Relaxed structures from a DFT study of Ga on Si's site next to vanadium (V, which isn't a vacancy) on Si's site in SiC (P63mc)

They can include metastable forms and reference structures, such as a clean host or a free molecule. Learned potentials proposed many of the starting structures, and made any amorphous part.

A periodic cell (C200GaSi198V), relaxed in r2SCAN:
400
Lattice="15.3893 0 0 -7.6947 13.3275 0 0 0 20.1545" pbc="T T T"
Si 3.077 0 -0.002
Si 3.078 5.332 -0.001
Si 6.154 5.332 -0.001
Si 9.232 5.332 -0.001
Si 1.538 7.998 -0.001
Si 4.616 7.997 -0.001
Si 7.693 7.997 -0.001
Si 3.076 10.662 -0.002
Si 6.154 10.662 -0.001
C 3.076 0.001 1.888
C 6.154 0.001 1.887
C 1.54 2.668 1.887
C 4.615 2.667 1.887
C 7.69 2.668 1.883
C 10.766 2.667 1.887
C 13.847 2.668 1.899
C 0.001 5.334 1.888
C 3.077 5.332 1.889
C 6.154 5.332 1.889
C 9.232 5.332 1.888
C 12.307 5.336 1.887
C -1.538 7.999 1.885
C 1.539 7.998 1.888
C 4.616 7.997 1.889
C 7.693 7.997 1.889
C 10.768 8 1.883
C -3.079 10.663 1.887
C -0.001 10.663 1.887
C 3.077 10.662 1.888
C 6.154 10.662 1.889
C 9.231 10.663 1.887
C 1.537 13.326 1.885
C 4.615 13.325 1.888
C 7.693 13.326 1.887
Si 0.007 1.773 2.502
Si 3.08 1.777 2.518
Si 6.153 1.778 2.517
Si 9.223 1.774 2.513
Si 12.297 1.772 2.504
Si 1.54 4.445 2.519
Si 4.617 4.444 2.52
Si 7.693 4.443 2.52
Si 10.768 4.445 2.522
Si -1.542 4.457 2.504
Si -3.081 7.119 2.513
Si -0.001 7.113 2.519
Si 3.077 7.11 2.52
Si 6.155 7.109 2.52
Si 9.232 7.11 2.52
Si -4.618 9.776 2.517
Si -1.54 9.776 2.518
Si 1.537 9.775 2.519
Si 4.615 9.773 2.52
Si 7.694 9.773 2.52
Si -6.155 12.437 2.518
Si -3.078 12.44 2.518
Si -0.003 12.439 2.518
Si 3.073 12.437 2.519
Si 6.154 12.437 2.519
C 0.053 1.747 4.397
C 12.255 1.745 4.403
C 3.086 1.777 4.414
C 6.151 1.776 4.412
C 9.212 1.77 4.397
C 1.542 4.445 4.416
C 4.617 4.443 4.416
C 7.692 4.443 4.415
C 10.769 4.445 4.415
C -1.54 4.508 4.402
C -3.082 7.131 4.397
C 0.003 7.118 4.415
C 3.078 7.11 4.416
C 6.155 7.108 4.416
C 9.232 7.11 4.415
C -4.618 9.778 4.412
C -1.54 9.778 4.412
C 1.537 9.775 4.415
C 4.615 9.772 4.416
C 7.694 9.773 4.416
C -6.152 12.433 4.414
C -3.079 12.44 4.413
C -0.004 12.437 4.412
C 3.071 12.432 4.415
C 6.155 12.435 4.416
Si 6.154 0 5.038
Si 4.621 2.668 5.041
Si 7.685 2.666 5.04
V 13.845 2.669 5
Si 3.084 5.335 5.042
Si 6.156 5.332 5.041
Si 9.229 5.334 5.044
Si -4.622 8.005 5.04
Si -1.541 8.006 5.04
Si 1.542 8.001 5.042
Si 4.618 7.996 5.041
Si 7.694 7.996 5.041
Si -3.079 10.664 5.038
Si -0.003 10.664 5.04
Si 3.075 10.657 5.042
Si 6.155 10.655 5.042
Si 9.234 10.657 5.041
Si -4.614 13.326 5.04
Si 1.53 13.325 5.04
Si 1.563 2.674 5.051
Si 10.728 2.668 5.053
Si 0.018 5.349 5.053
Si 12.287 5.368 5.053
Si 4.611 13.303 5.053
Si 7.699 13.302 5.051
C 3.08 -0.001 6.927
C 6.153 -0.001 6.926
C -1.428 2.601 6.867
C 10.678 2.611 6.892
C 1.563 2.665 6.931
C 4.618 2.666 6.929
C 7.674 2.665 6.927
C 0.002 5.337 6.932
C 3.08 5.333 6.93
C 6.155 5.332 6.929
C 9.234 5.331 6.93
C -3.078 5.44 6.892
C -4.626 8.015 6.927
C -1.53 8.015 6.927
C 1.541 7.999 6.93
C 4.617 7.997 6.929
C 7.694 7.997 6.929
C -6.156 10.661 6.929
C -3.078 10.666 6.926
C -0.001 10.663 6.928
C 3.077 10.659 6.93
C 6.155 10.659 6.93
C -7.683 13.307 6.931
C 1.527 13.311 6.927
C 4.612 13.322 6.932
Si 1.545 0.885 7.561
Si 4.618 0.889 7.559
Si 7.691 0.887 7.557
Si 10.752 0.888 7.553
Si 13.861 0.859 7.552
Si 9.222 3.542 7.554
Si 0.031 3.559 7.552
Si 3.091 3.556 7.564
Si 6.152 3.554 7.56
Ga 12.283 3.571 7.552
Si -1.549 6.238 7.553
Si 1.542 6.224 7.564
Si 4.619 6.221 7.561
Si 7.698 6.218 7.56
Si 10.777 6.235 7.554
Si -3.079 8.889 7.557
Si 0.001 8.892 7.559
Si 3.079 8.884 7.562
Si 6.156 8.882 7.561
Si 9.232 8.888 7.56
Si -4.616 11.55 7.559
Si 1.534 11.547 7.559
Si 4.614 11.546 7.564
Si 7.699 11.538 7.564
Si -1.539 11.551 7.558
C 13.852 0.889 9.448
C 0.001 3.552 9.448
C 1.54 0.888 9.454
C 4.617 0.889 9.454
C 7.694 0.888 9.454
C 10.771 0.889 9.452
C 12.319 3.55 9.55
C 3.081 3.555 9.457
C 6.156 3.554 9.456
C 9.236 3.552 9.454
C -1.54 6.221 9.452
C 1.54 6.22 9.456
C 4.618 6.22 9.456
C 7.696 6.219 9.455
C 10.775 6.219 9.454
C -3.078 8.886 9.454
C 0.001 8.886 9.455
C 3.078 8.885 9.456
C 6.156 8.884 9.456
C 9.234 8.885 9.456
C 1.538 11.55 9.455
C 4.617 11.549 9.456
C 7.695 11.548 9.457
C -4.617 11.55 9.454
C -1.539 11.551 9.454
Si 0 0 10.077
Si 3.079 -0.001 10.078
Si 6.157 0 10.077
Si 9.235 0.002 10.076
Si 12.308 0.003 10.073
Si 1.539 2.665 10.077
Si 4.619 2.666 10.079
Si 7.699 2.666 10.077
Si 10.78 2.667 10.088
Si 13.846 2.668 10.088
Si -0.004 5.332 10.072
Si 3.079 5.332 10.079
Si 6.158 5.331 10.078
Si 9.238 5.328 10.074
Si 12.314 5.323 10.088
Si -4.615 7.993 10.077
Si -1.54 7.995 10.076
Si 1.538 7.997 10.078
Si 4.617 7.996 10.079
Si 7.696 7.995 10.078
Si -6.155 10.66 10.079
Si -3.077 10.661 10.077
Si 0 10.662 10.078
Si 3.077 10.662 10.078
Si 6.155 10.661 10.079
C 0.001 0 11.967
C 3.078 0 11.967
C 6.156 0 11.967
C 9.233 0 11.967
C 12.312 0.001 11.965
C -1.528 2.66 11.98
C 1.54 2.665 11.967
C 4.617 2.665 11.968
C 7.694 2.665 11.968
C 10.766 2.661 11.981
C -3.077 5.339 11.981
C 0 5.33 11.965
C 3.078 5.331 11.968
C 6.156 5.331 11.968
C 9.235 5.33 11.966
C -4.616 7.997 11.968
C -1.539 7.998 11.967
C 1.539 7.997 11.968
C 4.617 7.997 11.968
C 7.695 7.996 11.968
C -6.155 10.662 11.968
C -3.078 10.662 11.967
C 0 10.662 11.967
C 3.078 10.662 11.968
C 6.156 10.662 11.968
Si 0.003 1.776 12.603
Si 3.078 1.777 12.596
Si 6.157 1.777 12.597
Si 9.232 1.776 12.602
Si 12.312 1.778 12.599
Si -1.54 4.441 12.599
Si 1.538 4.442 12.596
Si 4.617 4.443 12.597
Si 7.696 4.442 12.596
Si 10.774 4.442 12.599
Si -3.078 7.11 12.602
Si -0.001 7.107 12.596
Si 3.078 7.108 12.597
Si 6.156 7.108 12.597
Si 9.235 7.107 12.596
Si -4.617 9.773 12.597
Si -1.539 9.773 12.597
Si 1.538 9.774 12.597
Si 4.617 9.774 12.597
Si 7.695 9.773 12.597
Si -6.156 12.439 12.597
Si -3.077 12.439 12.596
Si 0 12.439 12.597
Si 3.078 12.441 12.596
Si 6.155 12.44 12.596
C 0.003 1.775 14.498
C 3.078 1.777 14.493
C 6.155 1.777 14.493
C 9.231 1.776 14.498
C 12.312 1.777 14.496
C -1.538 4.443 14.496
C 1.539 4.442 14.493
C 4.617 4.443 14.493
C 7.694 4.443 14.493
C 10.772 4.443 14.496
C -3.078 7.111 14.498
C -0.001 7.108 14.493
C 3.078 7.108 14.493
C 6.155 7.108 14.493
C 9.234 7.108 14.493
C -4.617 9.774 14.493
C -1.539 9.774 14.493
C 1.539 9.774 14.493
C 4.616 9.774 14.493
C 7.694 9.774 14.493
C -6.156 12.439 14.493
C -3.078 12.439 14.493
C -0.001 12.439 14.493
C 3.078 12.44 14.493
C 6.156 12.44 14.493
Si 0 0 15.116
Si 3.078 0 15.114
Si 6.155 0 15.115
Si 9.233 0 15.116
Si 12.311 0 15.115
Si -1.538 2.665 15.116
Si 1.54 2.666 15.116
Si 4.617 2.666 15.115
Si 7.694 2.666 15.116
Si 10.772 2.666 15.115
Si -3.078 5.332 15.115
Si 0 5.331 15.115
Si 3.077 5.331 15.115
Si 6.156 5.331 15.115
Si 9.233 5.331 15.115
Si -4.617 7.997 15.116
Si -1.539 7.998 15.116
Si 1.538 7.997 15.114
Si 4.617 7.997 15.115
Si 7.695 7.996 15.115
Si -6.156 10.662 15.115
Si -3.078 10.662 15.115
Si -0.001 10.663 15.115
Si 3.077 10.663 15.114
Si 6.155 10.662 15.115
C -0.001 0 17.007
C 3.077 0.001 17.005
C 6.155 0 17.005
C 9.233 0 17.006
C 12.311 0 17.006
C -1.539 2.666 17.007
C 1.539 2.666 17.007
C 4.616 2.666 17.005
C 7.693 2.666 17.006
C 10.772 2.666 17.006
C -3.079 5.332 17.006
C 0 5.332 17.006
C 3.077 5.332 17.005
C 6.155 5.332 17.005
C 9.232 5.332 17.006
C -4.618 7.998 17.006
C -1.539 7.998 17.006
C 1.538 7.997 17.005
C 4.616 7.997 17.005
C 7.694 7.997 17.005
C -6.157 10.663 17.005
C -3.079 10.663 17.005
C -0.001 10.663 17.004
C 3.077 10.662 17.005
C 6.155 10.662 17.005
Si 1.538 0.889 17.634
Si 4.616 0.889 17.634
Si 7.694 0.889 17.634
Si 10.771 0.889 17.634
Si 13.849 0.889 17.634
Si -0.001 3.555 17.634
Si 3.078 3.555 17.634
Si 6.154 3.555 17.634
Si 9.232 3.555 17.634
Si 12.31 3.555 17.634
Si -1.54 6.221 17.634
Si 1.539 6.221 17.634
Si 4.616 6.22 17.634
Si 7.694 6.22 17.635
Si 10.771 6.22 17.634
Si -3.079 8.886 17.634
Si 0 8.886 17.634
Si 3.077 8.885 17.634
Si 6.155 8.885 17.634
Si 9.232 8.886 17.634
Si -4.618 11.551 17.634
Si -1.54 11.551 17.634
Si 1.538 11.55 17.634
Si 4.616 11.55 17.634
Si 7.694 11.55 17.634
C 1.538 0.889 19.531
C 4.615 0.889 19.53
C 7.693 0.889 19.53
C 10.771 0.889 19.531
C 13.849 0.889 19.533
C -0.001 3.555 19.533
C 3.077 3.556 19.531
C 6.153 3.556 19.529
C 9.231 3.555 19.53
C 12.31 3.555 19.532
C -1.54 6.221 19.531
C 1.539 6.221 19.531
C 4.616 6.22 19.531
C 7.693 6.221 19.531
C 10.77 6.221 19.53
C -3.079 8.886 19.53
C 0 8.886 19.529
C 3.077 8.885 19.53
C 6.154 8.886 19.531
C 9.231 8.886 19.529
C -4.618 11.551 19.53
C -1.54 11.551 19.53
C 1.538 11.55 19.529
C 4.616 11.55 19.531
C 7.693 11.551 19.531
Si -0.001 -0.001 20.15
Si -1.541 2.667 20.149
Si 1.54 2.667 20.15
Si 6.155 0 20.152
Si 9.231 -0.001 20.151
Si 12.309 -0.001 20.15
Si 4.616 2.667 20.152
Si 7.691 2.667 20.151
Si 10.769 2.667 20.15
Si -3.081 5.334 20.15
Si 0 5.334 20.15
Si -4.619 7.999 20.151
Si -1.539 7.999 20.151
Si -6.157 10.662 20.152
Si -3.079 10.663 20.152
Si -0.001 10.663 20.152

A periodic cell (C200GaSi198V, charge -1, net moment 1 μB), relaxed in r2SCAN:
400
Lattice="15.3893 0 0 -7.6947 13.3275 0 0 0 20.1545" pbc="T T T"
Si 3.077 -0.001 0.002
Si 6.156 -0.001 0.002
Si 9.234 -0.001 0.001
Si 12.311 -0.001 0
Si 15.388 -0.001 0.001
Si 1.538 2.664 0
Si 4.616 2.664 0.002
Si 7.695 2.664 0
Si 10.772 2.664 0
Si 13.85 2.664 0
Si 3.077 5.33 0
Si 6.155 5.33 0
Si 12.311 5.329 0
Si 1.539 7.996 -0.001
Si 4.616 7.996 -0.001
Si 7.693 7.996 -0.001
Si -3.078 10.66 0.009
Si 3.078 10.662 0
Si 6.155 10.662 0
C 3.075 0 1.888
C 6.157 0 1.888
C 9.233 -0.001 1.889
C 12.311 -0.001 1.889
C 15.388 -0.001 1.889
C 1.538 2.663 1.887
C 4.616 2.664 1.89
C 7.695 2.663 1.887
C 10.772 2.663 1.888
C 13.85 2.663 1.888
C 0 5.324 1.882
C 3.078 5.329 1.887
C 6.155 5.329 1.887
C 9.232 5.324 1.882
C 12.311 5.327 1.886
C -1.537 7.985 1.879
C 1.541 7.996 1.884
C 4.616 7.996 1.887
C 7.692 7.996 1.884
C 10.769 7.985 1.879
C -3.078 10.657 1.908
C 0.006 10.663 1.879
C 3.079 10.661 1.887
C 6.154 10.661 1.887
C 9.226 10.663 1.879
Si -0.001 1.775 2.521
Si 3.076 1.777 2.523
Si 6.157 1.777 2.523
Si 9.233 1.775 2.521
Si 12.311 1.776 2.521
Si -1.539 4.44 2.52
Si 1.538 4.44 2.519
Si 4.616 4.441 2.52
Si 7.694 4.44 2.519
Si 10.772 4.44 2.52
Si -3.078 7.105 2.523
Si 0.005 7.099 2.514
Si 3.078 7.107 2.519
Si 6.155 7.107 2.519
Si 9.228 7.099 2.514
Si -4.636 9.759 2.514
Si -1.521 9.759 2.514
Si 1.54 9.772 2.52
Si 4.616 9.773 2.52
Si 7.693 9.772 2.52
Si -6.156 12.436 2.521
Si -3.078 12.448 2.529
Si -0.001 12.436 2.521
Si 3.077 12.438 2.521
Si 6.155 12.438 2.521
C -0.001 1.776 4.416
C 3.068 1.794 4.416
C 6.164 1.794 4.416
C 9.234 1.776 4.416
C 12.311 1.775 4.416
C -1.538 4.438 4.414
C 1.542 4.439 4.412
C 4.616 4.444 4.414
C 7.691 4.439 4.412
C 10.771 4.438 4.414
C -3.078 7.1 4.414
C 0.021 7.081 4.396
C 3.082 7.106 4.412
C 6.151 7.106 4.412
C 9.211 7.081 4.396
C -4.701 9.708 4.377
C -1.456 9.708 4.377
C 1.552 9.772 4.415
C 4.616 9.772 4.414
C 7.681 9.772 4.415
C -6.157 12.438 4.416
C 0 12.438 4.416
C 3.079 12.439 4.416
C 6.154 12.439 4.416
C -3.078 12.54 4.403
Si -0.001 -0.001 5.04
Si 3.069 0.018 5.047
Si 6.164 0.018 5.047
Si 9.233 -0.001 5.04
Si 12.311 0 5.04
Si -1.54 2.665 5.04
Si 1.535 2.671 5.041
Si 4.616 2.669 5.039
Si 7.697 2.671 5.041
Si 10.772 2.665 5.04
Si -3.078 5.33 5.041
Si 0.006 5.322 5.039
Si 3.078 5.331 5.037
Si 6.155 5.331 5.037
Si 9.227 5.322 5.039
Si -1.513 7.965 5.044
Si 1.542 7.991 5.037
Si 4.616 7.995 5.038
Si 7.691 7.991 5.037
Si 10.745 7.965 5.044
V -3.078 10.648 5.012
Si 0.006 10.656 5.043
Si 3.081 10.661 5.041
Si 6.151 10.661 5.041
Si 9.226 10.656 5.043
C -0.003 0.002 6.93
C 3.061 0.029 6.934
C 6.171 0.029 6.934
C 9.235 0.002 6.93
C 12.311 0.001 6.929
C -1.54 2.666 6.929
C 1.535 2.67 6.93
C 4.616 2.671 6.928
C 7.698 2.67 6.93
C 10.773 2.666 6.929
C -3.078 5.333 6.929
C 0.009 5.315 6.928
C 3.079 5.331 6.926
C 6.153 5.331 6.926
C 9.224 5.315 6.928
C -1.448 7.944 6.89
C 10.68 7.944 6.89
C 1.558 7.997 6.926
C 4.616 7.998 6.927
C 7.675 7.997 6.926
C 0.003 10.663 6.93
C 3.08 10.664 6.929
C 6.152 10.664 6.929
C 9.23 10.663 6.93
C -3.078 10.812 6.928
Si -1.526 6.224 7.549
Si 10.758 6.224 7.549
Ga -3.078 8.884 7.54
Si 0.004 8.873 7.548
Si 9.228 8.873 7.548
Si 1.533 0.9 7.562
Si 4.616 0.895 7.558
Si 7.7 0.9 7.562
Si 10.773 0.89 7.559
Si 13.849 0.89 7.559
Si 0.001 3.554 7.559
Si 3.076 3.556 7.557
Si 6.156 3.556 7.557
Si 9.232 3.554 7.559
Si 12.311 3.561 7.558
Si 1.539 6.22 7.554
Si 4.616 6.221 7.556
Si 7.693 6.22 7.554
Si 3.081 8.885 7.556
Si 6.151 8.885 7.556
Si 1.537 11.55 7.559
Si 7.695 11.55 7.559
Si -4.625 11.578 7.559
Si -1.532 11.578 7.559
Si 4.616 11.552 7.559
C 1.535 0.895 9.458
C 4.616 0.892 9.457
C 7.698 0.895 9.458
C 10.773 0.891 9.455
C 13.849 0.891 9.455
C -0.002 3.557 9.456
C 3.077 3.557 9.455
C 6.156 3.557 9.455
C 9.234 3.557 9.456
C 12.311 3.557 9.455
C -1.539 6.225 9.453
C 1.539 6.222 9.453
C 4.616 6.221 9.453
C 7.694 6.222 9.453
C 10.771 6.225 9.453
C 0 8.887 9.452
C 3.078 8.887 9.454
C 6.154 8.887 9.454
C 9.233 8.887 9.452
C -4.624 11.56 9.462
C -1.533 11.56 9.462
C 1.54 11.554 9.456
C 4.616 11.553 9.456
C 7.692 11.554 9.456
C -3.078 8.896 9.552
Si -0.001 0.002 10.077
Si 3.076 0.003 10.079
Si 6.157 0.003 10.079
Si 9.234 0.002 10.077
Si 12.311 0.002 10.076
Si -1.541 2.669 10.076
Si 1.536 2.67 10.078
Si 4.616 2.668 10.076
Si 7.696 2.67 10.078
Si 10.773 2.669 10.076
Si -3.078 5.34 10.07
Si -0.005 5.338 10.074
Si 3.076 5.334 10.075
Si 6.157 5.334 10.075
Si 9.237 5.338 10.074
Si -4.609 8.007 10.084
Si -1.548 8.007 10.084
Si 1.534 8 10.074
Si 4.616 7.999 10.075
Si 7.699 8 10.074
Si -6.154 10.663 10.074
Si -3.078 10.662 10.084
Si -0.002 10.663 10.074
Si 3.077 10.664 10.076
Si 6.156 10.664 10.076
C -0.001 0.002 11.968
C 3.077 0.006 11.971
C 6.155 0.006 11.971
C 9.233 0.002 11.968
C 12.311 0.002 11.967
C -1.54 2.668 11.967
C 1.538 2.669 11.969
C 4.616 2.669 11.968
C 7.694 2.669 11.969
C 10.772 2.668 11.967
C -3.078 5.334 11.966
C 0 5.333 11.968
C 3.077 5.333 11.967
C 6.155 5.333 11.967
C 9.232 5.333 11.968
C -1.532 7.995 11.981
C 1.539 7.998 11.967
C 4.616 7.998 11.967
C 7.693 7.998 11.967
C 10.764 7.995 11.981
C -6.157 10.664 11.968
C -3.078 10.677 11.982
C 0 10.664 11.968
C 3.077 10.663 11.967
C 6.155 10.663 11.967
Si -0.001 1.779 12.596
Si 3.077 1.78 12.598
Si 6.156 1.78 12.598
Si 9.233 1.779 12.596
Si 12.311 1.779 12.596
Si -1.54 4.447 12.594
Si 1.538 4.445 12.596
Si 4.616 4.445 12.596
Si 7.695 4.445 12.596
Si 10.773 4.447 12.594
Si -3.078 7.112 12.598
Si 0 7.11 12.601
Si 3.077 7.11 12.595
Si 6.156 7.11 12.595
Si 9.232 7.11 12.601
Si -4.615 9.776 12.598
Si -1.542 9.776 12.598
Si 1.537 9.775 12.596
Si 4.616 9.775 12.595
Si 7.696 9.775 12.596
Si -6.155 12.44 12.596
Si -3.078 12.444 12.603
Si -0.002 12.44 12.596
Si 3.077 12.44 12.596
Si 6.155 12.44 12.596
C 0 1.778 14.493
C 3.077 1.779 14.495
C 6.155 1.779 14.495
C 9.233 1.778 14.493
C 12.311 1.778 14.492
C -1.539 4.444 14.492
C 1.539 4.444 14.493
C 4.616 4.444 14.493
C 7.694 4.444 14.493
C 10.772 4.444 14.492
C -3.078 7.109 14.496
C 0.002 7.108 14.498
C 3.078 7.109 14.493
C 6.155 7.109 14.493
C 9.23 7.108 14.498
C -4.618 9.775 14.497
C -1.539 9.775 14.497
C 1.538 9.774 14.494
C 4.616 9.774 14.492
C 7.694 9.774 14.494
C -6.156 12.441 14.494
C -3.078 12.444 14.5
C -0.001 12.441 14.494
C 3.077 12.44 14.493
C 6.155 12.44 14.493
Si 0 0.001 15.115
Si 3.077 0.002 15.118
Si 6.155 0.002 15.118
Si 9.233 0.001 15.115
Si 12.311 0.001 15.115
Si -1.54 2.667 15.114
Si 1.539 2.667 15.115
Si 4.616 2.667 15.116
Si 7.694 2.667 15.115
Si 10.772 2.667 15.114
Si -3.078 5.332 15.114
Si 0 5.332 15.116
Si 3.077 5.332 15.115
Si 6.155 5.332 15.115
Si 9.232 5.332 15.116
Si -4.618 7.997 15.116
Si -1.539 7.997 15.116
Si 1.539 7.997 15.116
Si 4.616 7.997 15.114
Si 7.693 7.997 15.116
Si -6.156 10.663 15.116
Si -3.078 10.664 15.117
Si -0.001 10.663 15.116
Si 3.077 10.662 15.114
Si 6.155 10.662 15.114
C -0.001 0.001 17.004
C 3.077 0 17.007
C 6.156 0 17.007
C 9.233 0.001 17.004
C 12.311 0 17.004
C -1.54 2.665 17.004
C 1.538 2.665 17.005
C 4.616 2.666 17.006
C 7.694 2.665 17.005
C 10.772 2.665 17.004
C -3.078 5.33 17.003
C 0 5.33 17.005
C 3.077 5.331 17.005
C 6.155 5.331 17.005
C 9.233 5.33 17.005
C -4.617 7.996 17.006
C -1.539 7.996 17.006
C 1.539 7.997 17.005
C 4.616 7.997 17.004
C 7.693 7.997 17.005
C -6.157 10.663 17.006
C -3.078 10.662 17.007
C 0 10.663 17.006
C 3.078 10.662 17.004
C 6.155 10.662 17.004
Si 1.538 0.888 17.636
Si 4.616 0.889 17.637
Si 7.695 0.888 17.636
Si 10.772 0.888 17.635
Si 13.85 0.888 17.635
Si -0.001 3.553 17.635
Si 3.077 3.554 17.636
Si 6.155 3.554 17.636
Si 9.233 3.553 17.635
Si 12.311 3.554 17.635
Si -1.54 6.218 17.634
Si 1.538 6.219 17.635
Si 4.616 6.22 17.635
Si 7.694 6.219 17.635
Si 10.772 6.218 17.634
Si -3.078 8.885 17.637
Si 0 8.885 17.635
Si 3.078 8.885 17.635
Si 6.155 8.885 17.635
Si 9.233 8.885 17.635
Si -4.617 11.55 17.638
Si -1.54 11.55 17.638
Si 1.539 11.551 17.634
Si 4.616 11.551 17.635
Si 7.693 11.551 17.634
C 1.538 0.887 19.53
C 4.616 0.888 19.532
C 7.695 0.887 19.53
C 10.772 0.887 19.53
C 13.85 0.887 19.53
C -0.001 3.551 19.528
C 3.077 3.553 19.531
C 6.155 3.553 19.531
C 9.233 3.551 19.528
C 12.311 3.552 19.53
C -1.54 6.215 19.527
C 1.538 6.218 19.529
C 4.616 6.219 19.53
C 7.694 6.218 19.529
C 10.772 6.215 19.527
C -3.078 8.884 19.532
C 0 8.884 19.529
C 3.078 8.885 19.529
C 6.154 8.885 19.529
C 9.232 8.884 19.529
C -4.617 11.549 19.533
C -1.54 11.549 19.533
C 1.54 11.551 19.528
C 4.616 11.55 19.53
C 7.692 11.551 19.528
Si -0.001 5.327 20.152
Si 9.233 5.327 20.152
Si -1.539 7.992 20.152
Si 10.772 7.992 20.152
Si 0.002 10.662 20.152
Si 9.23 10.662 20.152
